Simulation summary

[HSE06 on r²SCAN+rVV10 geometries] 2H-MoSe2 (P63/mmc) with Te on 6.25% of the Se sites (2.0×10²¹ cm⁻³), bulk layered crystal, periodic array of neutral dopants, at the undoped r2SCAN+rVV10 lattice, no spin-orbit coupling (remark: not checked against measurements): energy of the conduction-band valley on the K→H line at 0.25 of its length relative to the CB minimum, undoped host = 0.171 eV, change on doping in the energy of the conduction valley at 0.25 of the way from K to H relative to the band edge = 0.089 eV, depth of the valence valley at K below the valence band edge in the undoped host = 0.274 eV, shift on doping of the K hole-valley depth below the valence band maximum = -0.013 eV
[r²SCAN on r²SCAN+rVV10 geometries] 2H-WSe2 (space group P63/mmc) doped with 2.0×10²¹ cm⁻³ oxygen occupying 6.25% of the selenium sites, layered bulk, neutral dopants in a periodic supercell, undoped r2SCAN+rVV10 lattice parameters, without SOC (remark: not checked against measurements): energy of the conduction-band valley on the K→H line at 0.25 of its length relative to the CB minimum, undoped host = 0.255 eV, change on doping in the energy of the conduction valley at 0.25 of the way from K to H relative to the band edge = -0.267 eV, depth of the valence valley at K below the valence band edge in the undoped host = 0.224 eV, shift on doping of the K hole-valley depth below the valence band maximum = 0.229 eV